Compound  Space group  Method  Total magnetic moment per atom [Bohr magnetons per atom]
YRhNpO₆  P3̄1c  r²SCAN  0.11